Simulation summary

Q: What does WC give for a 2D sheet of Ge2Bi2S5?
A: The IP is 5.83 eV.

Q: What does DFT-PBE give for a 2D sheet of CuCl?
A: The IP is 5.42 eV.

Task: estimate the DFT-r2SCAN result for a sheet of Ga6TeSe2S3 (+1.6% uniaxial strain along a shortest lattice vector) (remark: doubtful).
Answer: IP 6.23 eV

Q: What does MS2 give for a sheet of Cd2PCl (remark: doubtful)?
A: The IP is 4.62 eV.

Q: What does HSE06+D3(BJ) give for a 2D sheet of PbSnI6?
A: The IP is 6.71 eV.

Q: What does RPBE give for a 2D sheet of ZrSnS2Se2 (biaxially strained in plane by +2%)?
A: The IP is 6.32 eV.

Task: estimate the DFT-PBEsol result for a 2D sheet of MoSSe (biaxially strained in plane by -1%).
Answer: IP 5.57 eV

Q: What does DFT-PBEsol give for a 2D sheet of CdBr2?
A: The IP is 7.17 eV.

Task: estimate the WC result for a 2D sheet of ordered Cd0.25Zn0.75O (remark: doubtful).
Answer: IP 5.17 eV

Q: What does DFT-PBE give for a 2D sheet of NiO8F2?
A: The IP is 7.05 eV.

Q: What does DFT-r2SCAN give for a sheet of Sn2ZrPtS4Se4 (+3% uniaxial strain in its plane, at right angles to a shortest lattice vector, other dimensions held)?
A: The IP is 6.29 eV.

Q: What does DFT (LDA) give for a 2D sheet of InSbSe3 (same cell size and shape as BiSbSe3) (remark: doubtful)?
A: The IP is 5.98 eV.

Task: estimate the DFT-HSE06 result for a sheet of MgZnAsCl (+0.5% biaxial strain in its plane) (remark: doubtful).
Answer: IP 5.16 eV

Task: estimate the DFT-PBE result for a 2D sheet of ordered SnS0.5Se0.5 (remark: doubtful: the k-points may have missed a band edge, or a crossing of bands).
Answer: IP 4.63 eV

Q: What does DFT-PBE give for a 2D sheet of PbSnO2 (in-plane uniaxial ε = +2%, ⊥ shortest lattice translation, other dimensions kept constant)?
A: The IP is 4.59 eV.

Q: What does rev-vdW-DF2 give for a sheet of MoS2?
A: The IP is 6.11 eV.

Q: What does revPBE give for a 2D sheet of ordered Hg0.5Zn0.5Cl2 (uniaxially strained in-plane by +1.5%, normal to a shortest lattice vector)?
A: The IP is 7.54 eV.

Task: estimate the DFT-PBEsol result for a 2D sheet of PtPdS4 (biaxially strained in plane by -3%).
Answer: IP 6.17 eV

Q: What does DFT-PBEsol give for a sheet of Zn2In2O5 (on the lattice of Cd2In2O5)?
A: The IP is 7.58 eV.

Q: What does DFT-PBEsol give for a 2D sheet of Sb2Se3?
A: The IP is 5.16 eV.

Q: What does DFT-PBE give for a sheet of WSSe (remark: doubtful)?
A: The IP is 5.76 eV.

Q: What does rSCAN give for a 2D sheet of MgI2?
A: The IP is 6.83 eV.

Task: estimate the HSEsol result for a 2D sheet of P2Se3 (in-plane uniaxial ε = +2%, ⊥ shortest lattice translation, other dimensions kept constant).
Answer: IP 6.03 eV

Q: What does PBE+D3(BJ) give for a sheet of BiSbTe3 (-3% biaxial strain in its plane)?
A: The IP is 4.74 eV.